{"formula": "epsilon-VPO5", "sg": "Cc, no. 9", "case": "Ge atom occupying a P lattice site, 1 in every 4 substituted", "xc": "B3LYP", "calculated largest gap near EF [eV]": 2.275, "calculated E_gap (HOMO-LUMO) [eV]": 1.263, "net spin magnetisation per cell [μB]": 1, "largest atomic spin magnetic moment [μB]": 0.363}
{"formula": "Y3Sc2InN6", "sg": "P2/m, no. 10", "xc": "evGW0@PBEsol", "calculated largest gap near EF [eV]": 1.317, "calculated E_gap (HOMO-LUMO) [eV]": 1.317}
{"formula": "NaBTiO4", "sg": "I-4, no. 82", "case": "(100)-oriented surface, film thickness 12.3 Å", "xc": "PBEsol", "ionisation energy [eV]": 5.11}
{"formula": "TiCo2NiSi2", "sg": "P2_1/m, no. 11", "xc": "PBEsol", "density of states N(E) averaged over approximately EF ± 0.4 eV [states/eV per atom]": 0.669, "G_VRH [GPa]": 80.50, "Young's modulus (Voigt–Reuss–Hill average) [GPa]": 213.6, "Poisson's ratio (Voigt–Reuss–Hill average)": 0.327, "polycrystalline longitudinal sound velocity [km s⁻¹]": 6.836, "polycrystalline shear wave velocity [km s⁻¹]": 3.469}
{"formula": "BaH2I2O7", "sg": "C2/c, no. 15", "case": "S atom occupying an O lattice site (site 4 of 4), 1 in every 14 substituted", "xc": "r²SCAN", "calculated largest gap near EF [eV]": 3.161, "calculated E_gap (HOMO-LUMO) [eV]": 3.161}
{"formula": "BaMg2Sb2", "sg": "C2/c, no. 15", "case": "Te atom occupying a Sb lattice site, 1 in every 16 substituted", "xc": "HSE06", "calculated largest gap near EF [eV]": 1.375, "largest atomic spin magnetic moment [μB]": 0.022}
{"formula": "Ta3Mo", "sg": "Pmma, no. 51", "case": "(100)-oriented surface, film thickness 4.6 Å", "xc": "EAM (force field)", "surface energy γ [J/m2]": 2.05}
{"formula": "MgZrO3", "sg": "R-3, no. 148", "xc": "HSE06", "cell volume per atom [A^3/atom]": 11.6}
{"formula": "Sn4Cd3HgS8", "sg": "P-3m1, no. 164", "xc": "PET-OMat-S (machine-learned potential)", "elastic stiffness coefficient c44 [GPa]": 1.39, "maximum zone-centre phonon frequency ω_max of the modelled cell [cm⁻¹]": 333.1, "Poisson's ratio (Voigt–Reuss–Hill average)": 0.296}
{"formula": "WMoS2Te2", "sg": "R3m, no. 160", "case": "Bi atom occupying a Mo lattice site, 1 in every 4 substituted", "xc": "LDA", "remark": "doubtful", "net spin magnetisation per cell [μB]": 0.001, "largest atomic spin magnetic moment [μB]": 0.000}
{"formula": "K3CrO8", "sg": "I-42m, no. 121", "case": "neutral K-site vacancy (8-fold site), cell size N_atoms = 24", "xc": "M06-SX", "calculated largest gap near EF [eV]": 2.905, "calculated E_gap (HOMO-LUMO) [eV]": 0.284, "net spin magnetisation per cell [μB]": 1, "largest atomic spin magnetic moment [μB]": 1.792}
{"formula": "BaAgAsTe3", "sg": "P2_1/m, no. 11", "case": "(110)-oriented surface, film thickness 11.6 Å", "xc": "rev-vdW-DF2", "ionisation energy [eV]": 4.24}
{"formula": "MgGaAlO4", "sg": "C2/m, no. 12", "case": "Ge atom occupying a Ga lattice site, 1 in every 6 substituted", "xc": "MACE-MPA-0+D3(BJ) (machine-learned potential)", "energy of substitution [eV]": 1.71}
{"formula": "Ta4Mo3", "sg": "I4/mmm, no. 139", "xc": "r²SCAN", "cell length a [Å]": 3.226, "c [Å]": 22.62}
{"formula": "BaSr4Ca8", "sg": "C2/m, no. 12", "xc": "PBEsol", "θD^el [K]": 162.4}
{"formula": "PtAuBi6", "sg": "C2/m, no. 12", "xc": "r2SCAN+SOC", "density of states N(E) averaged over approximately EF ± 0.4 eV [states/eV per atom]": 0.468}
{"formula": "ZrVSe4", "sg": "P2/m, no. 10", "xc": "rVV10", "cell volume per atom [A^3/atom]": 23.3}
{"formula": "Li4SrBi2", "sg": "R-3m, no. 166", "case": "(11-20)-oriented surface, film thickness 7.2 Å", "xc": "r²SCAN", "CBM depth below vacuum [eV]": 3.32}
{"formula": "B2 VRu", "sg": "Pm-3m, no. 221", "case": "Mo atom occupying a Ru lattice site, 1 in every 16 substituted", "xc": "HSE03", "density of states N(E) averaged over approximately EF ± 0.4 eV [states/eV per atom]": 0.906}
{"formula": "Zr6AuAg", "sg": "I4/mmm, no. 139", "case": "neutral Zr-site vacancy (next to 12 Zr), vs. pure elements, 32 atoms/cell", "xc": "PBEsol", "ΔEf [eV]": 3.12}
{"formula": "Sc2C", "sg": "P-3m1, no. 164", "case": "Ir atom occupying a Sc lattice site, 1 in every 18 substituted", "xc": "r2SCAN+D3(BJ)-ATM+SOC", "energy of substitution [eV]": 0.62}
{"formula": "Zr4RuRh", "sg": "P4/mmm", "case": "(101) surface, 12.5 Å film", "xc": "HSE06", "density of states N(E) averaged over approximately EF ± 0.2 eV [states/eV per atom]": 0.656}
{"formula": "ZnSiO3", "sg": "Pnc2, no. 30", "xc": "DD-r2SCANH", "calculated largest gap near EF [eV]": 6.147, "calculated E_gap (HOMO-LUMO) [eV]": 6.147}
{"formula": "In3Se2", "sg": "R-3m", "xc": "r²SCAN", "cell length a [Å]": 4.109, "c [Å]": 27.67, "mass density [g cm⁻³]": 6.185, "mean nearest-neighbour (NN) spacing [Å]": 2.883, "shortest interatomic distance [Å]": 2.827}